{"formula": "HfZrO4", "sg": "P21/c", "xc": "PBEsol", "minimum nearest-neighbour distance for Zr [Å]": 2.093}
{"formula": "HfZrCN", "sg": "P2/m", "case": "P2/m starting geometry (form 1)", "xc": "PBEsol", "minimum nearest-neighbour distance for Zr [Å]": 2.285}